Simulation summary

## Sr2NbVO6 [I4/m]
r²SCAN+U results
Pugh's ductility index (B/G): 1.85
longitudinal elastic wave velocity (v_l): 7.27 km s⁻¹
sound velocity v_T (shear mode): 4.08 km s⁻¹
average sound velocity: 4.54 km s⁻¹
Debye temperature T_D: 583 K
theoretical minimum κ_L: 1.6 W/m-K

## Cs2CeCd3F12 [R-3m]
r²SCAN + SOC results
valence-band spin splitting: 0.00 meV
linear spin-splitting coefficient for holes: 0.00 eV Å
conduction-band spin splitting: 0.00 meV
conduction-band spin-splitting coefficient α: 0.00 eV Å

## Mg₂Rh₄SnZr [P4/mmm, tetragonal]
DFT-r2SCAN results
incompressibility: 164 GPa

## Bi₆CaPd₆ [Immm, orthorhombic]
DFT-r2SCAN results
electronic DOS at the Fermi energy: 0.53 per eV per atom

## GaInLi₂O₄ [P2/m, monoclinic]
DFT-HSE06 results
calculated smallest valence-to-conduction band separation at the same k-point: 4.55 eV
calculated E_g^SOC: 4.55 eV

## AgPd4O8 [R-3m]
DFT-r2SCAN results
average Bader charge of Ag: 0.84 e
average Bader charge of Pd: 1.41 e
average Bader charge of O: -0.81 e

## Rb2KAs2Cl9 [P321]
r²SCAN+rVV10 results
Pugh's ductility index (B/G): 1.89
longitudinal elastic wave velocity (v_l): 3.26 km s⁻¹
sound velocity v_T (shear mode): 1.81 km s⁻¹
average sound velocity: 2.02 km s⁻¹
Debye temperature T_D: 199 K
theoretical minimum κ_L: 0.42 W/m-K

## GdLiSi₂ [Pnma, orthorhombic]
DFT-r2SCAN results
EFG V_zz (Li): -0.04 ×10²¹ V/m²
EFG V_zz (Gd): 11.4 ×10²¹ V/m²
Gd-site field-gradient asymmetry parameter: 0.97
size of the Gd NMR quadrupolar coupling C_Q: 350 MHz
max. NQR freq. (Gd): 201 MHz